Calculated properties

Q: What does DFT-r2SCAN give for IrCuAl4 (C2/m, no. 12)?
A: The D(E) averaged from about 0.2 eV below to about 0.2 eV above EF is 0.264 states/eV per atom, the intraband plasma frequency ωp (isotropic average) is 5.000 eV and the direction-averaged ρλ is 15.47 10⁻¹⁶ Ω m².

Q: What does PBEsol+SOC give for Gd2BiO2 (I4/mmm) (-0.5% uniaxial strain along [001])?
A: The D(E) averaged from about 0.2 eV below to about 0.2 eV above EF is 0.153 states/eV per atom, the largest atomic spin magnetic moment is 6.724 Bohr magnetons and the largest magnitude of the atomic orbital moment μL is 0.032 Bohr magnetons.

Task: estimate the DFT-HSE06 result for MgAgSe2O6 (C2/m, no. 12) (+1.2% uniaxial strain along [100]).
Answer: D(E) averaged from about 0.2 eV below to about 0.2 eV above EF 0.163 states/eV per atom, energy relative to the unstrained structure 0.187 meV per atom and σ (uniaxial, tension positive) 0.348 GPa

Q: What does DFT (LDA) give for YPd2In (Fm-3m)?
A: The D(E) averaged from about 0.2 eV below to about 0.2 eV above EF is 0.491 states/eV per atom and the average electron speed at the Fermi level is 6.916 10⁵ m/s.

Q: What does DFT (LDA) give for HfGeAs (P4/nmm, no. 129)?
A: The D(E) averaged from about 0.2 eV below to about 0.2 eV above EF is 0.357 states/eV per atom.

Q: What does DFT (LDA) give for V7Ge (Pm-3, no. 200)?
A: The D(E) averaged from about 0.2 eV below to about 0.2 eV above EF is 0.967 states/eV per atom.

Q: What does PBEsol+SOC give for Sr2PtPd3 (R-3m, no. 166)?
A: The D(E) averaged from about 0.2 eV below to about 0.2 eV above EF is 0.572 states/eV per atom.

Q: What does HSE03 give for Zr2Zn2Sn (Cmmm, no. 65)?
A: The D(E) averaged from about 0.2 eV below to about 0.2 eV above EF is 0.431 states/eV per atom.